RPBE-D3//r2SCAN+rVV10 gives Hf(OtBu)4 adsorbed on bare Cu2O(111) (not dissociated, surface concentration 0.81E14 cm-2) (remark: not checked against measurements) an adsorption energy, defined as E(adsorbate/surface) − E(surface) − E(free adsorbate) of -3.40 eV.
r2SCAN+rVV10 gives hexafluorobutadiene adsorbed on fluorinated monoclinic HfO2(-111), with 18.3 F per nm² (not dissociated, surface concentration 0.76E14 cm-2) (remark: not checked against measurements; the surface is metastable, as it has a lower form) an adsorption energy, defined as E(adsorbate/surface) − E(surface) − E(free adsorbate) of -0.65 eV.